Computed values

Crystal	Case	Theory	Remark	E_seg relative to the most stable bulk W site (negative = bound) [eV]
Si diffusion along the coherent interface of W(001) with TiN(001)	matched at 1:1 surface cells, rotated by 0°, TiN strained by 5.9% and 5.9%	DFT-PBEsol	the same calculation in r2SCAN missed its lab check; an idealized interface	-0.23
in-plane diffusion of H in the Σ3 (111)/[1-10] symmetric tilt GB of BCC W	-	DFT-PBEsol	the same calculation in r2SCAN missed its lab check	-1.21